Computed values

## LiF2H (space group R-3m), neutral vacant F site (VF), -2% biaxial epitaxial strain on (0001) (ordered-phase indexing), 32-atom simulation cell
PBE results
net spin magnetic moment per cell: 1 μB

## La2B4O8BrCl (space group P1)
r2SCAN results
volume per atom: 14 Å3/atom

## WGe2SiO8 (space group Immm), neutral W-on-Ge antisite defect (WGe), 24-atom cell, chemical potentials of the pure elements
PBEsol results
remark: doubtful: it includes the strain energy of another functional's geometry
defect formation energy: 0.0 eV

## Bi3SbTe6 (space group Cm), sheet, 3 layers
r2SCAN+D4 results
average electron effective mass: 0.11 m0

## Ti6ZrHfN8 (space group P2/m)
PET-MAD-S 1.6 (machine-learned potential) results
polycrystalline shear wave velocity: 4.653 km/s
Debye temperature from elastic constants: 710.4 K

## Co4GeSi3 (space group R3), neutral vacant Co site (VCo) (next to 6 Co, 1 Ge and 6 Si), 32-atom cell, chemical potentials of the pure elements
PBE results
defect formation energy: 1.4 eV

## Ga2InPAs2 (11-20) surface (space group P3m1), thickness t = 4.1 Å
PBE results
⟨dNN⟩: 2.418 Å
extent of the slab's atomic coordinates along the surface normal: 2.935 Å
shortest interatomic distance d_min: 2.311 Å

## WNbS4 (space group Cm)
PBE+D3(BJ) results
average interlayer spacing: 5.882 Å

## MoWSe4 (space group Pmma), nanosheet, N = 2 layers
r2SCAN+D3(BJ) results
VBM depth below vacuum: 5.2 eV

## Sn2Cd2Cu4Te7S (space group Cm)
PBEsol results
average distance d_avg from Te to the 4 nearest atoms: 2.683 Å
average distance d_avg from S to the 4 nearest atoms: 2.415 Å

## Ga3AlO6 (space group Cm), In substituting for Ga (site 3 of 3), 1 in 9
PET-OMat-S (machine-learned potential) results
substitution energy: 1.5 eV

## Nb4ZrHf3N8 (space group P-6m2), O incorporated on the N sublattice (ON) (next to 3 Hf and 3 Nb), 1 out of 16
r2SCAN results
substitution energy: -1.2 eV

## CuAgBr2 (space group R3m)
PET-OMat-S (machine-learned potential) results
volume per atom: 27 Å3/atom

## LaCuOSe (space group P4/nmm), Ti substituting for La, 1 in 8
RPBE results
remark: doubtful: it includes the strain energy of another functional's geometry
substitution energy: 2.7 eV

## RuNi3 (space group Pmmn), (100) surface, 8.2 Å film
PBE results
remark: doubtful: it includes the strain energy of another functional's geometry
surface energy: 1.9 J/m²

## Al3GaInSb5 (space group Cm)
r2SCAN results
remark: doubtful
average electron effective mass: 0.17 m0

## GaInAsSb (space group Pmm2)
PBE results
volume per atom: 30 Å3/atom

## HfPtS2Te2 (space group Pm), Se substituting for S (next to 1 Hf and 2 Pt), 1 in 8
optB88-vdW results
remark: doubtful: it includes the strain energy of another functional's geometry
substitution energy: 0.3 eV

## WTa, slab model of the (010) surface, approximately 9 Å thick, {110} in cubic notation
PBE results
density of states within about 0.2 eV of the Fermi energy: 0.794 states/eV per atom

## Ga3AlSbAs3 (space group R3m)
GFN1-xTB (tight binding) results
volume per atom: 25 Å3/atom

## PtSnSSe3 (space group Pm)
PBE+D3(BJ) results
formation energy per atom: -0.4 eV atom⁻¹

## Sn4S7Se (space group Cm), nanosheet, 1-layer
HSE06@PBE results
computed direct gap Eg,dir: 1.935 eV

## Sn2S3Se (space group Cm)
HSE06@PBE results
computed electronic band gap: 1.8 eV

## AlGaIn2SbAs3 (space group Pmm2)
PBEsol results
bulk elastic modulus: 58 GPa